Simulation summary

| Crystal | Symmetry | Theory | Result |
|---|---|---|---|
| Hf6RhBi2 | P-62m | r²SCAN | plasma frequency 3.43 eV; square root of the mean-square Fermi velocity 4.42 ×10⁵ m/s; resistivity–mean free path product (ρλ) 18.6 ×10⁻¹⁶ Ω m²; ħω_p,min 1.84 eV; ωp,max 5.35 eV; figure of merit ρλ along the optimal transport axis 7.78 ×10⁻¹⁶ Ω m² |
| monoclinic LaY2Pd4Ga2 | C2/m, No. 12 | r²SCAN | absorptive part of the interband relative permittivity at 3 eV 8.0; absorptive part of the interband relative permittivity at 5 eV 7.5 |
| monoclinic SrZnV2O7 | P2_1/c, No. 14 | r²SCAN | C46 -1.6 GPa |
| monoclinic CsCuUTe4 | P2_1/m, No. 11 | r2SCAN+rVV10 | E_f -0.8 eV per atom |
| monoclinic TiAs2Te6 | C2/m, No. 12 | r2SCAN+rVV10 | unscreened Drude plasma energy 3.57 eV; lowest bare plasma energy over all polarisations 2.24 eV; ħω of the lowest plasmon 17.81 eV; solar energy absorption of an opaque layer 43 %; visible light transmittance of a 10 nm film 22 %; hyperbolic window width 0.08 eV |
| cubic Rb3SbSe3 | P2_13, No. 198 | r2SCAN+rVV10 | per-atom electron population of the occupied Rb(4p) states 6.0; occupied Rb 4p band centre relative to the VBM -10.39 eV; per-atom electron population of the occupied Sb(5s) states 1.7; occupied Sb 5s band centre relative to the VBM -8.32 eV; per-atom electron population of the occupied Sb(5p) states 2.7; per-atom electron population of the occupied Se(4p) states 5.0 |
| tetragonal Sc2Co5SiB2 | P4/mbm, No. 127 | r²SCAN | V/N 11 Å^3/atom |
| tetragonal Mg2HgCdSe4 | I-42m, No. 121 | r2SCAN+rVV10 | bulk/shear modulus ratio 3.44; vl 3.74 km/s; transverse sound velocity 1.71 km/s; average elastic wave velocity vm 1.93 km/s; characteristic Debye temperature Θ 191 K; amorphous limit of the lattice thermal conductivity 0.44 W/(m K) |
| trigonal AgMnSe2 | P-3m1, No. 164 | r²SCAN | average interband ε₂ between 800 and 2500 nm 21 |
| C9H9N | P21/c | r2SCAN+rVV10 | E_f 0.1 eV per atom |
| monoclinic LaIn3S6 | P2_1/m, No. 11 | r²SCAN | electron band mass 0.25 mₑ |
| Na2MnSi2O6 | Pnnm | r2SCAN+U | formation energy relative to the convex hull 14 meV per atom; mass per unit volume 3.22 g/cm^3 |
| monoclinic Ca4AsTe2Cl | P2/m, No. 10 | r2SCAN+rVV10 | per-atom electron population of the occupied Te(5p) states 5.4; occupied Te 5p band centre relative to the VBM -2.28 eV; per-atom electron population of the occupied Cl(3p) states 5.8; occupied Cl 3p band centre relative to the VBM -5.63 eV |
| YAg2Ga | P63/mmc | r²SCAN | bulk modulus B0 88 GPa |
| cubic Cs2InAlCl6 | Fm-3m, No. 225 | r2SCAN+rVV10 | energy separation between the two highest valence bands 1.56 eV |
| CaZnSnF6 | P312 | r2SCAN shifted to the HSE06 gap | ordinary refractive index at 589 nm 1.66; refractive index along the c axis at 589 nm 1.65 |